Calculated properties

transition-state theory on RPBE//r2SCAN+rVV10 run on otherwise H-covered Ge(110), reaction H2S(g) → SH* + H* (dissociative adsorption) at two bonded surface atoms (bare Ge and bare Ge), 1.36 nm² cell (remark: r2SCAN+rVV10 missed its lab check on barriers) finished: log10 of the reaction rate per free site in s⁻¹ from the gas at 1 Torr and 300 °C = -1.4, log10 of the reaction rate per free site in s⁻¹ from the gas at 1 Torr and 400 °C = -0.9, log10 of the reaction rate per free site in s⁻¹ from the gas at 1 Torr and 500 °C = -0.5
a collision-limit estimate on CCSD(T)//PBE0-D3(BJ) run on gas-phase reaction SiMe3(NHEt) → SiMe3 + NHEt (remark: not checked against measurements) finished: log10 k∞ (s⁻¹), upper bound, 200 °C = -27.9, log10 k∞ (s⁻¹), upper bound, 300 °C = -19.6, log10 k∞ (s⁻¹), upper bound, 400 °C = -13.9
r2SCAN+rVV10 run on a free-standing (110) film of 6 cation layers cut from tetragonal (P42/nmc) HfO2, indexed on a 3.6 × 3.6 × 5.2 Å cell, with 1 NH3 taken up on each face per 26 Å² cell (remark: not checked against measurements; the film left that phase as it relaxed, and what it became depends on the search) finished: surface excess stress per side of the slab, parallel to the 5.04 Å cell axis (negative if compressive) = -4.95 N/m, half the slab's total excess 2D stress perpendicular to the 5.04 Å lattice vector (tensile positive) = 0.32 N/m, excess shear stress per face along the 5.04 Å cell edge (absolute value) = 0.99 N/m
RPBE//rev-vdW-DF2 run on C2 adsorbed on Mo(111) (remark: the same calculation in rev-vdW-DF2 missed its lab check) finished: formation energy referenced to gas-phase CH₄ and H₂ = 2.21 eV
r²SCAN run on titanium aluminum carbide (Ti₂AlC) [P6₃/mmc], B at a vacancy trap on the Al sublattice, B coordinated by 4 Al and 4 Ti, vacancy formation energy included, B from B₂H₆ releasing H₂, removed Al referenced to elemental Al (remark: not checked against measurements) finished: dissolution energy neglecting zero-point vibrations = 2.53 eV, E_sol (with ZPE) = 2.13 eV
GGA-PBEsol run on single Ru adatom on graphene under 3% of biaxial tension (remark: the same calculation in r2SCAN+rVV10 missed its lab check on barriers) finished: surface migration energy by the hopping mechanism, easiest direction = 0.933 eV
r2SCAN+rVV10 run on ferroelectric Pca2_1 HfO₂(001) film sandwiched between Nb-terminated NbN(111) electrodes under short-circuit conditions, 8 cation planes thick, rock-salt NbN strained to fit the film, abrupt single-domain model, polarization counted from cubic fluorite, at the interface that the polarization points toward (remark: not checked against measurements) finished: interplanar distance from the film's interfacial cation layer to the nearest electrode plane = 2.58 Å, out-of-plane buckling of the electrode's atomic layer adjacent to the film = 0.45 Å, electrode Bader charge (half nearest the interface) = 1.60 e/nm², average Bader charge of the film's outermost O atoms = -1.32 e, maximum protrusion of film oxygen beyond the film's outermost cations = 0.93 Å
ωB97M-V/SMD//B3LYP-D4 with 12 explicit outer waters and a learned potential's vibrations run on aqueous conversion of [In(H3SiO4)(OH)(H2O)4]⁺ (octahedral, singlet, ligand bound by 1 O, protonated at O ×3) to [In(H3SiO4)(OH)(H2O)5]⁺ (pentagonal bipyramidal, singlet, ligand bound by 1 O, protonated at O ×3), balanced by liquid water; ligand, in any protonation state: silicate (remark: not checked against measurements; unsure by about 10 kJ/mol) finished: standard ΔG at 25 °C = 25.0 kJ mol⁻¹
LAK on r2SCAN geometries run on amorphous In-Ga-Zn-O (In:Ga:Zn = 1:3:2), O atom (bonded to 2 Ga and 1 Zn; 3.66 Å from the defect) at an O vacancy (charge 0; the missing O was bonded to 1 In, 1 Ga and 2 Zn; nearest metals Ga at 1.5 Å, Zn at 1.5 Å, Zn at 2.3 Å, In at 2.7 Å and Ga at 3.4 Å) (remark: such values missed their lab check; a learned potential made the glass) finished: ¹⁷O quadrupole coupling C_Q (eQV_zz/h) = 4.09 MHz
ωB97X-D3(BJ) run on abstraction saddle point of the gas-phase reaction Ta(CH₃)₃Cl₂ + SiH₃ → Ta(CH₃)₃Cl + SiH₃Cl, on the doublet potential energy surface finished: modulus of the imaginary frequency ω‡ = 99 cm⁻¹, Ta–Si bond length (additional bond between the reactants) = 3.13 Å, Mayer bond order for the additional inter-reactant Ta-Si bond = 0.17, net Hirshfeld charge on the first reactant moiety = -0.18 e, integrated spin density on the atoms of reactant 1 = 0.92
harmonic transition-state theory on rev-vdW-DF2 run on CF₃C(O)CC(CF₃)O_ads → CF₂C(O)CC(CF₃)O_ads + F_ads on aluminum-terminated theta-phase CuAl₂(001) (remark: this method missed its lab check on barriers) finished: log10 of the forward rate constant in s⁻¹ at 200 °C = 12.0, log10 of the forward rate constant in s⁻¹ at 300 °C = 12.1, log10 of the forward rate constant in s⁻¹ at 400 °C = 12.1, log10 kb (s⁻¹ per site, unit coverages) at 300 °C = -2.7
PBEsol ΔSCF on r2SCAN+rVV10 geometries run on bare α-Al2O3(1-102) (remark: its calibration, in a metal, may not carry over) finished: Al 2p3/2 core ionization energy at an interior site around 4 Å deep (from the vacuum level, calibrated to one experimental peak) = 78.95 eV